Simulation summary

## noncrystalline SiO2 having OH at an areal density of 4.1 per nm², plus the surface species produced by O-H* + Ru(PhEt)(Et-chd) → O-Ru(PhEt)(Et-chd·H)*, reaction Ru(PhEt)(Et-chd·H)* + H2 → RuH(PhEt)* + Et-chd·H2, surface cell area 1.45 nm², p = 10 Pa
transition-state theory on ωB97M-V//r2SCAN+rVV10 results
remark: not checked against measurements; one patch of a glass that a learned potential made; the precursor's own reaction is doubtful; the slab has a lower form
Arrhenius activation energy for product desorption into the gas phase at 250 °C: 0.72 eV
log10 of the desorption rate constant of the gaseous product in s⁻¹ at 250 °C: 10.5

## amorphous Si3N4 functionalized with fluorine at 4.3 atoms/nm² and NH at 4.3 groups/nm², reaction N-H* + SiMe3(NMe2) → N-SiMe3* + HNMe2 (SiMe3(NMe2) = (dimethylamino)trimethylsilane), surface cell area 1.16 nm², p = 10 Pa
transition-state theory on HSE06-D3(BJ)//r2SCAN+rVV10 results
remark: not checked against measurements; its edge-sharing tetrahedra may be unusually reactive; one patch of a glass that a learned potential made; the slab has a lower form
Arrhenius activation energy for product desorption into the gas phase at 250 °C: 0.37 eV
log10 of the desorption rate constant of the gaseous product in s⁻¹ at 250 °C: 12.4